Calculated properties

compound; case; method; shortest Zn-Ni distance [Å]; shortest Zn-Si distance [Å]; Bader charge of the Zn solute [e]; expansion normal to the boundary, relative to the clean one [Å]
Zn on the Si site at the (110) twin boundary in MnP-type NiSi; with 2.94 solute atoms per square nanometre; r²SCAN; 2.40; 2.49; 0.33; -0.02